First-principles data

## Si, substitutional tungsten, charge -1, spin 1/2, about D2d symmetry, nucleus: Si with 4 Si at 2.35 to 2.36 Å, 3.87 Å from the atom with the most spin, mean of 4 alike
DD-PBE0 on HSE06 geometries results
remark: the isotropic part lacks core polarization
isotropic ²⁹Si hyperfine coupling a: -44.6 MHz
axial ²⁹Si hyperfine coupling b (A∥ = a + 2b): -2.29 MHz

## Si2N2O in Cmc21, B on Si's site next to P on Si's site, charge -1, spin 1/2, about C1 symmetry, nucleus: Si with 1 O at 1.63 Å and 3 N at 1.71 to 1.73 Å, 4.65 Å from the atom with the most spin
DD-PBE0 on HSE06 geometries results
remark: this charge is never the stable one; the isotropic part lacks core polarization
isotropic ²⁹Si hyperfine coupling a: -13.1 MHz
axial ²⁹Si hyperfine coupling b (A∥ = a + 2b): -1.33 MHz